Calculated properties

Formula & Case & Theory & Remark & ²H NMR quadrupolar coupling parameter C_Q [MHz] & Asymmetry ηQ of the quadrupole coupling tensor \\
\hline
amorphous InGaZnO4 & H atom (neighbours In at 1.73 Å (which has 3 O), In at 2.08 Å (5 O); nearest O at 2.40 and 2.80 Å) at an O vacancy holding one H (charge -1; as H on metal; the missing O was bonded to 3 In and 1 Zn; nearest metals Zn at 1.5 Å, Zn at 1.7 Å, Zn at 1.8 Å, Zn at 2.4 Å and Zn at 3.2 Å) & HSE06 on r2SCAN geometries & such values missed their lab check, which had only other elements; a learned potential made the glass; metals trap two of the electrons, and in HSE06 such forms are almost never as stable as charge +1; includes a lasting rearrangement of the glass & 0.076 & 0.08 \\